h-BN (space group P63/mmc), O_N–Mg_B center, at the measured lattice, charge -1, spin 1/2, about Cs symmetry, nucleus: N with 3 B at 1.45 to 1.50 Å, 4.05 Å from the atom with the most spin, mean of 2 alike by r²SCAN on HSE06 geometries → quadrupole coupling eQVzz/h of ¹⁴N 0.47 MHz, net spin on the atom (in its Voronoi cell) 0.003 electrons
aluminum nitride AlN, Sb_N defect, charge +3, spin 3/2, about C3v symmetry, nucleus: N with 4 Al at 1.83 to 1.92 Å, 3.17 Å from the atom with the most spin, mean of 6 alike by PBEsol on HSE06 geometries (remark: the ground state is unsure; the sign means little, as η is near 1) → quadrupole coupling eQVzz/h of ¹⁴N -0.30 MHz